At the PBE0-D3(BJ) level, the gas-phase reaction HfCp2Me2 → HfCpMe2 + Cp shows a shortest Hf-C distance to the leaving ligand in the reactant of 2.488 Å, a longest Hf-C distance to the leaving ligand in the reactant of 2.531 Å, a total Wiberg-Mayer bond order to the leaving ligand of 1.21, a Bader charge on the leaving ligand in the reactant of -0.52 e and an electronic dissociation energy to unrelaxed fragments of 501 kJ/mol.
According to PBE0-D3(BJ), the gas-phase reaction Hf(allyl)(NMe2)3 → Hf(NMe2)3 + allyl has a shortest Hf-C distance to the leaving ligand in the reactant of 2.325 Å, a longest Hf-C distance to the leaving ligand in the reactant of 2.699 Å, a total Wiberg-Mayer bond order to the leaving ligand of 0.95, a Bader charge on the leaving ligand in the reactant of -0.59 e and an electronic dissociation energy to unrelaxed fragments of 343 kJ/mol.
According to PBE0-D3(BJ), the gas-phase reaction Hf(NMe2)4(C2H4) → Hf(NMe2)4 + C2H4 (remark: a ligand is only loosely held) has a shortest Hf-C distance to the leaving ligand in the reactant of 4.258 Å, a longest Hf-C distance to the leaving ligand in the reactant of 4.428 Å, a total Wiberg-Mayer bond order to the leaving ligand of 0.00, a Bader charge on the leaving ligand in the reactant of 0.00 e and an electronic dissociation energy to unrelaxed fragments of 20 kJ/mol.